DFT results

rev-vdW-DF2 run on reaction Ru(C6H6)* → Ru(cyclo[CCHCHCHCHCH])* + H* on Al/Ru-terminated RuAl(110) (remark: this method puts whole depositions too far uphill; an adsorbate's ring lies on the surface, and has nearly left its metal) finished: ΔE_rxn (species adsorbed separately) = -0.34 eV
PBE0-D3(BJ) on r2SCAN+rVV10 geometries run on Zn2SiO4 with an amorphous structure, reaction Si-O + NH3 → Si-NH2 + H-O of one molecule with one Si-O bond, one representative site: d(Si–O) = 1.63 Å, attacked Si neighbors 4 O, leaving O neighbors 1 Si + 2 Zn, ∠Si–O–X = 124°, 129° from this bond (remark: the same calculation in r2SCAN+rVV10 missed its lab check on reaction energies; a learned potential made the glass; other bonds change too; the search is unsure in glasses with a metal; the attacked bond doesn't fully break; counted from a lower form of the glass) finished: product-state energy with the free molecule plus empty glass as the zero of energy (negative = more stable) = 1.52 eV
RPBE//rev-vdW-DF2 run on the reaction Si3H8* → SiH3SiH2* + SiH3* on Si-terminated MnP-type RhSi(011) (axes b < a < c) precovered with 4.4 PF3 per nm², 1.58 nm² cell (remark: not checked against measurements; it may split as it lands; an adsorbed state may be short-lived) finished: ΔE_rxn (species adsorbed separately) = 0.93 eV
RPBE//rev-vdW-DF2 run on the reaction Al(CH3CH(CH2)CH3)3* + Ni(tmeda)Cl2* → Al(CH3CH(CH2)CH3)3Cl* + Ni(tmeda)Cl* on Al-terminated Ni2Al3(10-11), tmeda: tetramethylethylenediamine (remark: this method puts whole depositions too far uphill) finished: ΔE_rxn (species adsorbed separately) = -0.90 eV
r2SCAN+rVV10//rev-vdW-DF2 run on scission of surface-bound COOH into surface-bound CO and OH on Ir(100) (remark: not checked against measurements) finished: ΔE_rxn (species adsorbed separately) = -0.76 eV
rev-vdW-DF2//r2SCAN+rVV10 run on bare amorphous Al2O3, etch step SF4(g) → F (on 1 Al) + SF3 (on 1 O) (SF4 breaking its S-F bond), 1.11 nm² cell (remark: not checked against measurements; one patch of a glass that a learned potential made) finished: ΔE_rxn from isolated reactants to product = -2.05 eV
r2SCAN+rVV10//rev-vdW-DF2 run on surface reaction NiCl2(ads) + BH2(ads) → NiCl(ads) + BH2Cl(ads) on Ni(111) (remark: this method puts whole depositions too far uphill) finished: ΔE_rxn (species adsorbed separately) = 0.42 eV
rev-vdW-DF2//r2SCAN+rVV10 run on NiF2(110), ligand transfer F* + AlCl(CH3)2 → Cl* + AlF(CH3)2, which hands Cl to a top Ni atom (originally bonded to 5 F), 1.20 nm² surface cell (remark: not checked against measurements; the ligand ends on another atom) finished: ΔE_reaction, most strongly bound state found to noninteracting products = 1.92 eV
r2SCAN+rVV10 run on Ta3N5 with an amorphous structure, reaction Ta-N + H2S → Ta-SH + H-N of one molecule with one Ta-N bond, one typical reaction site, bond length 2.09 Å, first shell of the attacked Ta: 5 N, of the leaving N: 4 Ta at 97°, 99° and 148° to the bond (remark: this method missed its lab check on reaction energies; a learned potential made the glass; other bonds change too; the search is unsure in glasses with a metal; the attacked bond doesn't fully break) finished: product-state energy with the free molecule plus empty glass as the zero of energy (negative = more stable) = 1.29 eV
rev-vdW-DF2 run on surface reaction MoO(OH)Br2* + H* → MoOBr2* + H2O* on the Si-terminated Mo5Si3(110) surface (remark: this method puts whole depositions too far uphill) finished: ΔE_rxn (species adsorbed separately) = 0.85 eV
HSE06-D3(BJ)//r2SCAN+rVV10 run on Si0.5Ge0.5(100)-(2×1), with one H on each dimer atom, etch step (*Ge)(*Si)(*SiH)GeH + H(g) → (*Ge)(*SiH)GeH2 + *Si• (H• breaking the Ge-Si back bond, from the Ge side), at a site with one Ge that starts bonded to H at 1.54, Si at 2.40, Si at 2.46 and Ge at 2.44 Å, whose 2.40 Å bond breaks, 1.22 nm² cell (remark: not checked against measurements; one random arrangement of the alloy) finished: ΔE_rxn from isolated reactants to product = -0.84 eV
RPBE//rev-vdW-DF2 run on the reaction SiClOCH3* → CH3O* + SiCl* on Si-terminated HfSi(210) (axes b < c < a) (remark: not checked against measurements) finished: ΔE_rxn (species adsorbed separately) = -0.25 eV
rev-vdW-DF2 run on elementary step BF2* + * → BF* + F* on Rh(100) (remark: not checked against measurements) finished: ΔE_rxn (species adsorbed separately) = 0.13 eV
RPBE//rev-vdW-DF2 run on HfNI3* → HfNI2* + I* on Hf/N-terminated HfN(100) (remark: this method puts whole depositions too far uphill) finished: ΔE_rxn (species adsorbed separately) = -0.06 eV
optB88-vdW//rev-vdW-DF2 run on the reaction MoCl5* → MoCl4* + Cl* on Si-terminated tetragonal MoSi2(112) precovered with 5.6 I per nm², 1.24 nm² cell (remark: this method puts whole depositions too far uphill; the surface itself rearranges; the layer rearranges into a higher form than its reference, and a lower one may exist; the search may have missed a lower arrangement of the layer) finished: ΔE_rxn (species adsorbed separately) = 0.14 eV
optB88-vdW//rev-vdW-DF2 run on surface step Al(CH3)Cl* → AlCl* + CH3* on aluminum/copper-terminated η2-CuAl(001), cell axes b < c < a (remark: this method puts whole depositions too far uphill) finished: ΔE_rxn (species adsorbed separately) = 0.04 eV